First-principles data

compound & space group & case & method & remark & substitution energy E$_{sub}$ [eV] \\
\hline
InAgMg$_2$Te$_4$ & I$\bar{4}$2m, tetragonal & Ga$_\text{In}$, site fraction 1/4 & r2SCAN+rVV10 & doubtful: it includes the strain energy of another functional's geometry & 0.2 \\
SnSc$_8$Sb$_5$ & I$\bar{4}$, tetragonal & Pb$_\text{Sb}$ (site 1 of 2), site fraction 1/10 & PET-OMAD-S (machine-learned potential) & - & 1.0 \\
CuAu$_3$La$_2$ & Pmm2, orthorhombic & Pt$_\text{Au}$ (next to 3 Au), site fraction 1/12 & WC & doubtful: it includes the strain energy of another functional's geometry & -0.3 \\
Zr$_3$GeO$_8$ & I$\bar{4}$2m, tetragonal & Pt$_\text{Zr}$ (4-fold site), site fraction 1/12 & DFT-r2SCAN & - & 10.7 \\
chalcopyrite copper indium ditelluride & - & Sb$_\text{In}$, site fraction 1/8 & rev-vdW-DF2 & doubtful: it includes the strain energy of another functional's geometry & 1.4 \\
SnZrS$_2$Se$_2$ & P$\bar{1}$, triclinic & Ga$_\text{Sn}$, site fraction 1/4 & rVV10 & - & 0.3 \\
Pd2InS3 & P-3m1 & C substituting for S, 1 in 18 & r2SCAN+SOC & doubtful: it includes the strain energy of another functional's geometry & 3.5 \\
InIr$_2$U$_2$ & P4/mbm, tetragonal & Sn$_\text{In}$, site fraction 1/6 & PET-OMat-S (machine-learned potential) & - & -0.4 \\
Mn$_4$As$_6$S$_3$ & R3m, rhombohedral & P$_\text{As}$ (site 2 of 4), site fraction 1/12 & DFT (LDA) & doubtful: it includes the strain energy of another functional's geometry & -0.5 \\
NiHf$_4$Ge$_4$ & C2/m, monoclinic & W$_\text{Hf}$ (14-fold site), site fraction 1/12 & r2SCAN+rVV10+SOC & doubtful: it includes the strain energy of another functional's geometry & 2.4 \\
PdTa & P4/nmm, tetragonal & Ga$_\text{Ta}$, site fraction 1/16 & MACE-MPA-0 (machine-learned potential) & - & 0.1 \\
Ag$_2$Au$_{10}$La & P$\bar{1}$, triclinic & Cd$_\text{Au}$ (site 5 of 6), site fraction 1/20 & vdW-DF2 & doubtful: it includes the strain energy of another functional's geometry & -0.4 \\
ScTiAg4 & P4/mmm & Pd substituting for Ag (next to 5 Ag, 4 Sc and 1 Ti), 1 in 16 & DFT-HSE06 & - & -1.4 \\
Zn$_4$HgSeTe$_4$ & R3m, rhombohedral & Sb$_\text{Hg}$, site fraction 1/4 & DFT (LDA) & doubtful: it includes the strain energy of another functional's geometry & 1.7 \\
dimagnesium silicate & Cmc2$_1$, orthorhombic & Re$_\text{Mg}$ (4-fold site), site fraction 1/12 & DFT-PBEsol & - & 8.7 \\
Zr3O & R-3c & Sn substituting for Zr, 1 in 24 & PET-OMat-S (machine-learned potential) & - & 0.5 \\